compound & space group & theory & result \\
\hline
Ba$_{2}$IrTaO$_{6}$ & Fm-3m, no. 225 & r²SCAN & avg. Bader vol. (Ba) 20.8 Å^3; avg. Bader vol. (Ir) 12.9 Å^3; avg. Bader vol. (Ta) 8.9 Å^3; avg. Bader vol. (O) 11.7 Å^3 \\
BaGeTe2 & C2/c & r2SCAN+rVV10 & ΔH$_{f}$ -0.98 eV per atom \\